Simulation summary

According to r²SCAN, a neutral gallium vacancy (V_Ga) (site 2 of 2) in tetragonal In2Ga3P5 (space group I-4m2) (cell size N_atoms = 30) has a mean outward shift of the defect site's first shell of neighbours of 0.018 Å and a largest shift of a host atom of 0.060 Å.

At the PBEsol level, trigonal YZr2N3 (space group P-3m1) (remark: without LO-TO splitting) shows a top optical phonon of 499 cm⁻¹.

At the HSE06 level, a monoclinic Mo2AsS2(010) slab (space group P2_1/m) (thickness t = 7.9 Å) shows a density of states within about 0.2 eV of the Fermi level of 0.225 states/eV per atom.

At the r²SCAN level, a neutral Rh vacancy in Ca2RhPt3 (space group R-3m) (24-atom cell, from the pure elements) shows a defect formation energy of 1.51 eV.

At the rVV10 level, a 2D sheet of monoclinic TaMnTe2 (space group P2_1/c) (2L) shows a theoretical band gap of 0.00 eV.

At the optB88-vdW level, RuPdSb (space group F-43m) shows a density of states within about 0.4 eV of the Fermi level of 0.667 states/eV per atom.

At the PBEsol level, an orthorhombic CsRb2MgBr5(100) slab (space group Immm) (thickness t = 5.2 Å) shows an electron affinity of 1.65 eV.

According to rev-vdW-DF2, monoclinic PbBi2Te2Se2 (space group P2/m) has a volume of 32.0 Å³ per atom.

According to LDA, a film, in (001) orientation, of NiCu (thickness t ≈ 12 Å) has a net moment of 0.12 μB per atom.

At the EAM (force field) level, orthorhombic Fe6Pt5Ni (space group Immm) shows a shear modulus (Hill average) of 49.12 GPa, a Young's modulus (Hill average) of 135.9 GPa, a Poisson's ratio (Hill average) of 0.383, a longitudinal speed of sound in a polycrystal of 4.132 km/s, a transverse speed of sound in a polycrystal of 1.799 km/s and an elastic Debye temperature of 260.8 K.

At the mBEEF level, a neutral antimony vacancy (V_Sb) in rhombohedral Na2AgSbCl6 (space group R3) (cell size N_atoms = 40) shows a theoretical widest gap near the Fermi level of 2.618 eV and a theoretical gap between filled and empty levels of 0.000 eV.

At the LDA level, arsenic substituting for carbon (As_C) (site 1 of 3) in orthorhombic Si4C3Ge (space group Pmn2_1) (1 out of 12) (remark: doubtful: it includes the strain energy of another functional's geometry) shows a substitution energy of 2.53 eV.